TPSSh gives Rb2Sr4Bi2O9F (P1) (close pair) (remark: doubtful: it includes the strain energy of another functional's geometry) an interaction energy of the pair (negative for attraction) of -2.142 eV.
HSE06 gives Ga12Al9Ge2P19 (P3) (two solute atoms far from each other) (remark: doubtful: it includes the strain energy of another functional's geometry) an interaction energy of the pair (negative for attraction) of -0.170 eV.
GGA-PBEsol gives YSc6InSiN7 (P1) (close pair) (remark: doubtful: the reference from which the result counts may be unsound) an interaction energy of the pair (negative for attraction) of -3.947 eV.
HSE06 gives Ca5H5BrCl9 (P1) (far pair) (remark: doubtful: it includes the strain energy of another functional's geometry) an interaction energy of the pair (negative for attraction) of 0.000 eV.
SCAN+rVV10 predicts that Rb6In5GeAs6 (C2/m) (close pair) (remark: doubtful: it includes the strain energy of another functional's geometry) has an interaction energy of the pair (negative for attraction) of -0.277 eV.
PBE0 gives FeGe5N6O3 (P1) (close dopant pair) (remark: doubtful: it includes the strain energy of another functional's geometry) an interaction energy of the pair (negative for attraction) of -0.395 eV.
SevenNet-0 (machine-learned potential) gives Li5C9PO10 (Cm) (intermediate pair) an interaction energy of the pair (negative for attraction) of 0.337 eV.
r²SCAN predicts that In12Ga3Si2N13 (P1) (close dopant pair) has an interaction energy of the pair (negative for attraction) of -2.889 eV.
r2SCAN+rVV10 gives Mg4B15Ge (Cm) (middle pair) (remark: doubtful) an interaction energy of the pair (negative for attraction) of -1.149 eV.
GGA-PBEsol gives Cd5InHg2Zn4S12 (Cm) (close dopant pair) (remark: doubtful) an interaction energy of the pair (negative for attraction) of 0.178 eV.
HSE06 gives Zr9Mo3PdRh5 (P-31m) (intermediate pair) (remark: doubtful: it includes the strain energy of another functional's geometry) an interaction energy of the pair (negative for attraction) of -0.296 eV.
rVV10 predicts that Ag2BC11F10 (Cm) (close pair) (remark: doubtful: the reference from which the result counts may be unsound) has an interaction energy of the pair (negative for attraction) of -1.978 eV.
HSE06 gives Ti13Mo13Si2C24 (P1) (two solute atoms far from each other) (remark: doubtful: it includes the strain energy of another functional's geometry) an interaction energy of the pair (negative for attraction) of -1.589 eV.
GGA-PBEsol predicts that Cd3Zn6Se3AsTe5 (Cm) (intermediate pair) (remark: doubtful: the k-mesh, or the interpolation on it, may be too coarse) has an interaction energy of the pair (negative for attraction) of 0.003 eV.
GGA-PBEsol predicts that Mg2Hg3Zn2SbTe6 (P1) (intermediate pair) (remark: doubtful: the cells may differ in a second way, such as a distortion that only some of them made, so their differences needn't come from the stated change) has an interaction energy of the pair (negative for attraction) of 0.180 eV.
HSE06 gives Ta7MoSi4 (Immm) (close pair) (remark: doubtful: it includes the strain energy of another functional's geometry) an interaction energy of the pair (negative for attraction) of 0.157 eV.
PET-OMat-S (machine-learned potential) gives Zn2Si33C35 (P1) (intermediate pair) an interaction energy of the pair (negative for attraction) of 0.197 eV.
r²SCAN gives Ti6RuSi11 (P1) (close dopant pair) (remark: doubtful) an interaction energy of the pair (negative for attraction) of -0.375 eV.
HSE06 predicts that Be7FeCu8 (I4/mmm) (close dopant pair) (remark: doubtful: it includes the strain energy of another functional's geometry) has an interaction energy of the pair (negative for attraction) of -0.436 eV.
BEEF-vdW gives Cs7KCd4Pb4 (P1) (two solute atoms far from each other) (remark: doubtful: it includes the strain energy of another functional's geometry) an interaction energy of the pair (negative for attraction) of -0.015 eV.
HSE06 gives Ta7GeCo4 (Imma) (two solute atoms far from each other) (remark: doubtful: it includes the strain energy of another functional's geometry) an interaction energy of the pair (negative for attraction) of -0.009 eV.
PBEsol+D3(BJ) predicts that Rb5SrK2Zn4Ge4 (P1) (middle pair) (remark: doubtful: it includes the strain energy of another functional's geometry) has an interaction energy of the pair (negative for attraction) of -0.204 eV.
r²SCAN gives Cd5RuTe6 (P1) (close dopant pair) (remark: doubtful: it includes the strain energy of another functional's geometry) an interaction energy of the pair (negative for attraction) of -0.821 eV.
r2SCAN+D3(BJ)-ATM predicts that BGe5N8 (P1) (close dopant pair) (remark: doubtful: the reference from which the result counts may be unsound) has an interaction energy of the pair (negative for attraction) of -0.011 eV.